Computed values

r²SCAN+rVV10 run on RbTl2In3Br6 (C2/m) finished: mh* along b = 0.41 mₑ, effective hole mass along the crystallographic c axis = 0.41 mₑ, hole effective mass along a* = 12 mₑ
r²SCAN+rVV10 run on NaCuIn2Se4 (I-4) finished: hole effective mass in the ab plane = 1.4 mₑ, effective hole mass along the crystallographic c axis = 0.90 mₑ
r²SCAN+rVV10 run on C4H12CuN8 (P-1) finished: hole effective mass mh* at 11° from [100] = 11 mₑ, hole effective mass mh* at 18° from [001] = 29 mₑ
r²SCAN+rVV10 run on PbSmCuSe3 (Cmcm) finished: hole effective mass along [100] = 1.2 mₑ, mh* along b = 1.3 mₑ, effective hole mass along the crystallographic c axis = 2.4 mₑ